Task: estimate the r2SCAN result for defect complex V_O + 2 F near the heterointerface of an amorphous Al2O3 film on amorphous InGaZnO4 (0.6 Å into the amorphous Al2O3 from interface 1) (remark: one site in one model; a lower structure may be missing; includes a wider rearrangement of the stack; not checked against measurements).
Answer: BE (positive if bound) vs. 2 separate interstitial F 4.2 Å into a-Al2O3, EF set at the a-InGaZnO4 VBM 1.07 eV, binding energy (positive if bound) relative to 2 separate atoms of interstitial F 4.2 Å into the amorphous Al2O3, Fermi level at mid-gap of amorphous InGaZnO4 1.07 eV and BE (positive if bound) vs. 2 separate interstitial F 4.2 Å into a-Al2O3, EF set at the a-InGaZnO4 CBM 1.07 eV